The Co–Fe antisite pair in Al12CoFe (Amm2, no. 38) (charge: 0) was studied in r²SCAN, where its formation energy of a close antisite pair equals 0.00 eV.
The (1 0 0) surface of CaHf2Rh3 (P4/mmm, no. 123) (terminated by a half-occupied layer of CaHf2 over 3 Rh) was studied in r²SCAN, where its γ_surf equals 2.1 J m-2.
Within r²SCAN, a neutral Lu vacancy in Lu2O6W (P2/c, no. 13) (Wyckoff position 4g (0.3, 0.32, 0.92), Lu-rich limit) is found to have an E_f (unrelaxed) of 15.70 eV and a Δμ_tot of 1 μ_B.
Within r²SCAN with HSE06 band edges, N replacing O in FO17Pr5Se3Si2 (P-1, no. 2) (2i site at (0.36, 0.67, 0.09), under the growth conditions most favorable for the defect) is found to have a defect formation energy at mid-gap of 3.13 eV.
Within r²SCAN with HSE06 band edges, N replacing O in La2O4 (C2/m, no. 12) (Wyckoff position 4i (0.43, 0, 0.57)) is found to have a zero-phonon line (ZPL) for hole capture at q = -1 of 2.77 eV, a lattice relaxation energy for hole capture by the -1 charge state of 1.09 eV, a mean energy of the phonons coupled to hole capture by a centre of charge -1 of 69 meV, a Huang–Rhys factor (lower bound) for hole capture in the -1 charge state of 15.8, a classical NMP hole-capture barrier (initial charge state -1) of 0.65 eV and an Eem (radiative h⁺ capture, initial charge -1) of 1.68 eV.
Within r²SCAN+rVV10 with HSE06 band edges, Ni replacing Ga in GaS3Y (Ama2, no. 40) is found to have a number of unpaired electrons (q = +1) of 2, a number of unpaired electrons (q = 0) of 3, a number of unpaired electrons (q = -1) of 2 and a number of unpaired electrons (q = -2) of 1.
Within r²SCAN with HSE06 band edges, a Sn vacancy in CZTS (Cu2ZnSnS4) (I-4, no. 82) (defect formation energy minimized over growth conditions) is found to have a formation energy in the +2 charge state with the Fermi level at the valence band maximum of 2.99 eV, a formation energy in the +1 charge state with the Fermi level at the valence band maximum of 3.16 eV, a formation energy in the -1 charge state with the Fermi level at the valence band maximum of 4.41 eV and a formation energy in the -3 charge state with the Fermi level at the valence band maximum of 6.52 eV.
The (3 0 -1) surface of O6Sc3Y (P21/m, no. 11) (terminated by 2 O over O, from the bulk band edges) was studied in HSE, where its valence band maximum below the vacuum level equals 7.4 eV.
Within DD-RSH-CAM, In replacing Mo in 2H-molybdenum disulfide (remark: further charges may be stable) is found to have a zero-phonon line for electron capture in charge state 0 of 1.03 eV, a dFC (electron capture, initial charge state 0) of 0.04 eV, a PL peak position for radiative electron capture by the 0 charge state of 0.98 eV and a full width at half maximum of the emission band at 300 K for electron capture at charge 0 of 0.11 eV.
A Bi vacancy in BBi3O9Te (P63, no. 173) was studied in r²SCAN with HSE06 band edges (remark: further charges may be stable), where its zero-phonon line for electron capture in charge state -2 equals 2.66 eV, its dFC (electron capture, initial charge state -2) equals 1.28 eV, its mean phonon energy Eph for capture of an electron by the -2 charge state equals 48 meV, its lower bound on the Huang–Rhys factor S for electron capture in charge state -2 equals 26.8, its classical electron capture barrier for charge state -2 equals 0.38 eV and its PL peak position for radiative electron capture by the -2 charge state equals 1.38 eV.
Zn replacing Li in Li2O2Pd (Immm, no. 71) was studied in r²SCAN with HSE06 band edges (remark: further charges may be stable), where its zero-phonon line (ZPL) for hole capture at q = 0 equals 2.18 eV, its lattice relaxation energy for hole capture by the 0 charge state equals 0.84 eV, its mean energy of the phonons coupled to hole capture by a centre of charge 0 equals 61 meV, its Huang–Rhys factor (lower bound) for hole capture in the 0 charge state equals 13.7, its classical NMP hole-capture barrier (initial charge state 0) equals 0.54 eV and its Eem (radiative h⁺ capture, initial charge 0) equals 1.34 eV.
Within r²SCAN, the (1 0 1) surface of AgPdPtZn (P4mm, no. 99) (terminated by a half-occupied layer of Pd over Zn) is found to have an electron work function of 4.5 eV.
molybdenum(III) oxide (Mo2O3) (R-3c, no. 167) was studied in r²SCAN+U, where its E above hull equals 0.0 meV/atom and its calculated density equals 6.62 g/cm^3.
A H interstitial defect in gamma-tellurium dioxide was studied in r²SCAN with HSE06 band edges, where its zero-phonon line (ZPL) for hole capture at q = -1 equals 2.98 eV and its lattice relaxation energy for hole capture by the -1 charge state equals 2.16 eV.
The (1 1 0) surface of AgAlSSe (Cc, no. 9) (terminated by Ag over Se, from the bulk band edges) was studied in r²SCAN, where its electron affinity (EA) equals 3.8 eV.
A Be–Mg defect pair (Be_B–Mg_B) in c-boron nitride was studied in PBE0, where its pairing energy (Be_B (q = -1) + Mg_B (q = +1) → (Be_B–Mg_B) (q = 0), positive = bound) equals 0.98 eV, its pairing energy (Be_B (q = -1) + Mg_B (q = 0) → (Be_B–Mg_B) (q = -1), positive = bound) equals 0.48 eV and its pairing energy (Be_B (q = -1) + Mg_B (q = -1) → (Be_B–Mg_B) (q = -2), positive = bound) equals -0.76 eV.